Computed values

According to GGA-PBE, cubic lithium sulphide (uniaxial strain ε = -1% along [111]) has a theoretical band gap of 3.4 eV. At the PBE+D3(BJ) level, cubic zinc sulphide (uniaxial strain ε = +1% along [111]) shows a theoretical band gap of 2.1 eV. In the lab, unstrained ZnS (zinc blende, F-43m) shows a band gap of 3.68 eV (direct, bulk). According to GGA-PBEsol, Hf<sub>2</sub>VN<sub>3</sub> (#164) (fixed Hf<sub>2</sub>ZrN<sub>3</sub> cell) has a theoretical band gap of 0.0 eV. At the GLLB-SC level, Zn2SeS (P-4m2) shows a theoretical band gap of 2.9 eV.